DFT results

Task: estimate the r2SCAN result for a (010) slab of intermetallic TaBe in Cmcm, No. 63.
Answer: surface formation energy 2.84 J/m²

Q: What does r2SCAN give for a (0001) slab of lead platinum iridium oxide (Pb4PtIr3O14) in R-3m, No. 166?
A: The surface formation energy is 1.22 J/m².